DFT results

At the HSE06 level, a Ga-on-N antisite in gallium mononitride (charge -1, spin 1/2, about Cs symmetry, nucleus: Ga with 3 N at 1.93 to 1.96 Å and 1 Ga at 2.26 Å, 2.26 Å from the atom with the most spin) (remark: the isotropic part lacks core polarization) shows an A_iso(⁶⁹Ga) of 693 MHz and a ⁶⁹Ga anisotropic hyperfine parameter b (A∥ = a + 2b) of 61.9 MHz.